Calculations on Br trapped at a vacancy of Ni in Ni3Al (Pm-3m) (Br next to 8 Ni and 4 Al) with PBEsol on rescaled r2SCAN geometries (remark: not checked against measurements; run without spin, though r2SCAN would give the crystal moments; the small cell strains the interstitial, raising its energy) yield an interstitial Br–vacancy binding energy without zero-point correction (positive = attractive) of 4.53 eV and a vacancy trap binding energy for the bromine interstitial (attraction positive, r2SCAN ZPVE included) of 4.56 eV.

Calculations on interstitial N in Mo3Si (Pm-3n) (most stable site, N next to 1 Si and 2 Mo, N taken from N2 gas) with r²SCAN (remark: not checked against measurements) yield an E_sol (no ZPE) of 2.36 eV and a ZPE-corrected solution energy of 2.39 eV.

With rev-vdW-DF2, we obtain for the MoSi2(110) surface step MoI2(a) → MoI(a) + I(a) (tetragonal phase, Mo/Si-terminated) (remark: this method puts whole depositions too far uphill) a reaction energy E_rxn, non-interacting separate adsorbates of 0.67 eV.

Calculations on the reaction Si-N + H2 → Si-H + H-N of one molecule with one Si-N bond in amorphous Hf2Si2O5N2 (at one 1.69 Å bond picked as typical, with the attacked Si bonded to 2 O and 2 N, and the leaving N to 3 Si at angles of 120° and 151° to the bond) with transition-state theory on r2SCAN+rVV10 (remark: not checked against measurements; a learned potential made the glass; other bonds change too; may be several orders of magnitude too high; the search is unsure in glasses with a metal; the attacked bond doesn't fully break; no tunnelling or back reaction) yield a log10 of the first-order rate constant in s⁻¹ at 25 °C for a molecule adjacent to the bond of -38.3 and a reaction rate per bond at 25 °C in equilibrium with a gas reservoir at 1 bar (log10 of the value in s⁻¹) of -39.4.

With HSE06 on r2SCAN geometries, we obtain for a Ga atom (with a share of the trapped electrons; neighbours O at 1.88, 1.88 and 1.95 Å; nearest metal Ga at 2.50 Å; 1.79 Å from the defect) at an O vacancy with one H 2.3 Å away (charge -1; as H on metal; the missing O was bonded to 2 Ga and 1 Zn; the metals nearest to the vacant site are Ga at 1.6 Å, Ga at 1.8 Å, Zn at 2.5 Å, Zn at 2.9 Å and Zn at 3.3 Å) in a-GaZnO (Ga:Zn = 1:5) (remark: such values missed their lab check; a learned potential made the glass; metals trap two of the electrons, and in HSE06 such forms are almost never as stable as charge +1) a NQCC C_Q for Ga-71 of -17.9 MHz and an EFG tensor asymmetry of 0.31.

Calculations on the W/o-ZrO2/W stack in short circuit ((001)-oriented Pca2_1 film, (110)-oriented metal) (8 cation planes thick, bcc W strained to fit the film, abrupt single-domain model, polarization counted from cubic fluorite, polarized from bottom to top, with one O moved from the film's outermost layer into the electrode at the bottom interface, one per 80 Å², neutral cell) with PBEsol with a finer k-mesh on r2SCAN+rVV10 geometries (remark: the same calculation in r2SCAN+rVV10 missed its lab check) yield an O transfer energy from the film into the electrode of 2.57 eV.

With HSE06 on r2SCAN geometries, we obtain for an O atom (bonded to 1 Ga and 2 Zn; 2.83 Å from the defect) at interstitial H (charge +1; as a hydroxyl; nearest metals Zn at 2.3 Å, Zn at 2.4 Å, Ga at 2.5 Å, Zn at 2.5 Å and Zn at 2.5 Å) in a-GaZnO (Ga:Zn = 1:2) (remark: such values missed their lab check; a learned potential made the glass) a ¹⁷O quadrupolar coupling constant C_Q of 5.54 MHz.

Calculations on a defect pair of a Zr substitutional on Si and an O interstitial in α-quartz silica (P3221, No. 154) (most stable configuration of each charge state) with HSE (remark: depends on the cell's size; not checked against measurements) yield a minimum principal component of the elastic dipole tensor, charge state -2, Fermi level at the valence band maximum (positive for expansion) of 0.1 eV, a middle principal elastic dipole moment at charge -2, Fermi level at VBM (sign convention: positive expands the crystal) of 9.0 eV and a highest principal component of the elastic dipole tensor, P_max (charge state -2, Fermi level at the valence band maximum, positive for expansion of the host) of 17.0 eV.

Calculations on the etch step *YF3 + *O + HF(g) + H2O(g) → *YF3-F + *O-H + H2O(g) (HF splitting its H-F bond over YF3 and O, with H2O as the proton's relay) on fluorinated bixbyite Y2O3(111), with 9.3 F per nm² (1.94 nm² cell) with r2SCAN+rVV10 (remark: one edge is a state of the slab's back; the surface has many forms, and lower ones may exist) yield an E_LUMO − E_vac of the slab (after the step, any gaseous product desorbed) of -2.57 eV.

With rev-vdW-DF2, we obtain for the splitting of adsorbed CH3CH2CH2CH3 into adsorbed CH3CH2CH2CH2 and one hydrogen adatom on the silicon-terminated (210) face of TiSi (axis lengths b < c < a) a length of the breaking C-H bond in the transition state of 1.71 Å, a magnitude of the imaginary frequency at the transition state in the rigid-slab approximation of 920 cm-1, a net adsorbate charge at the transition state from Bader analysis of -0.60 e and a ΔZPE‡ (forward) of -0.20 eV.

With rev-vdW-DF2, we obtain for H2 on Al-terminated θ-CuAl2(001) with 21.9 preadsorbed H atoms per nm² (surface cell area 1.46 nm²) (remark: a stray imaginary mode, so a lower structure may lie near) a net Bader charge of the adsorbate of 0.00 e, a change in surface work function after adsorption of 0.00 eV and an upper end of the adsorbate's harmonic vibrational spectrum of 4289 cm-1.

Calculations on a polar o-phase (Pca21) ZrO2 (010) film with 5 layers of metal ions and vacuum on both sides (bare slab, polar direction along c) with PBEsol on r2SCAN+rVV10 geometries (remark: not checked against measurements; it may have no barrier to the lower form; only metastable) yield an absolute vacuum-level difference between the two surfaces of 0.15 eV.

Calculations on a Co substitutional on Ge in α-quartz germanium dioxide (P3121, No. 152) with r2SCAN with HSE06 band edges (remark: this method missed its lab check on levels) yield a zero-phonon line (ZPL) for hole capture at q = -1 of 3.36 eV, a d_FC (hole capture, initial charge state -1) of 0.75 eV, an average phonon energy ⟨ħω⟩ for hole trapping at a defect of charge -1 of 80 meV, a Huang–Rhys factor (lower bound) for hole capture in the -1 charge state of 9.4, a classical barrier for nonradiative hole capture in charge state -1 of 2.26 eV and an emission bandwidth at 300 K for hole capture by a center of charge -1 of 0.61 eV.

With r2SCAN with a full core hole, we obtain for an O atom (neighbours In at 2.05 Å (which has 5 O), In at 2.11 Å (6 O), In at 2.12 Å (6 O)) in a-InZnO (In:Zn = 5:1) (pristine, quenched model 1, 1 eV broadening, energies calibrated against the measured ZnO peak) (remark: such values missed their lab check; a learned potential made the glass) an oxygen K-edge photoabsorption onset (defined by σ reaching 0.25 Mb) of 531.31 eV, an absorption-weighted mean photon energy ⟨E⟩ at the O K edge from 528 to 548 eV of 538.16 eV, an oxygen K-edge absorption peak energy (1st of 2 peaks) of 533.2 eV and an O K-edge XAS peak position (peak 2 of 2) of 538.5 eV.

With r²SCAN, we obtain for C diffusion along the Σ11 (113)[1-10] symmetric tilt grain boundary in fcc Cu (remark: this method missed its lab check) an energy of C in the substitutional position above its ground-state configuration there of 1.01 eV and a relative energy of interstitial C, referenced to the most stable C state there of 0.00 eV.

With r2SCAN-D4//ωB97X-D3(BJ), we obtain for an intermediate species in the vapor-phase ligand exchange of TiF4 with SnCl4 producing TiClF3 and SnCl3F (spin multiplicity 1, containing both the breaking and the forming bonds) (remark: not checked against measurements) a ΔH_298 with respect to the isolated reactants of 20.5 kJ/mol.